| crystal | symmetry | case | functional | remark | theoretical band gap [eV] |
|---|---|---|---|---|---|
| LaCoIn4 | Cmcm | - | WC | - | 0.00 |
| GaSF | P3m1 | at 2 GPa | GW (G0W0@r²SCAN) | - | 5.51 |
| BaZnPbGa2 | Imm2 | - | HSE12s | - | 0.00 |
| MnNi5Ga6 | Immm | (001) plane strained biaxially by +2% | HSE06 hybrid DFT | not the ground state; doubtful: it relaxed to a cell whose proportions differ from the given one's by over 8% | 0.00 |
| Na2MnTeO6 | R3 | AFM stacking of FM (10-11) layers | M08-HX | - | 7.21 |
| La3CdO4 | Pm-3m | - | HISS | - | 0.00 |
| BiSb3P4Se4 | P1 | - | r²SCAN+D3(BJ) | - | 0.99 |
| Ga4BN4Sb | R3m | - | vdW-DF2 | - | 0.00 |
| BaLuLiTe3 | P2_1/m | - | r²SCAN0 | - | 2.45 |
| VHg5Ag2 | I4/mmm | - | HSE06 hybrid DFT | - | 0.00 |
| ZrSnPtS6 | P3m1 | under biaxial strain of +1% in the (0001) plane, other dimensions fixed | ωB97X | - | 5.85 |
| C2H7N3O2 | P-1 | pressurized to 1 GPa | HSE06+D3 | - | 5.12 |
| C15 ZrCr2 | - | - | r²SCAN+rVV10 | - | 0.00 |
| MoNi7 | Fm-3m | (001) plane strained biaxially by -4.5% | r2SCAN meta-GGA | - | 0.00 |
| La8As2Sb2SeS3 | C2/m | - | HISS | - | 0.00 |
| Sc2HfTiRu2Co2 | P4mm | +3.38% shear deformation between [001] and [110] | DFT (PBEsol) | - | 0.00 |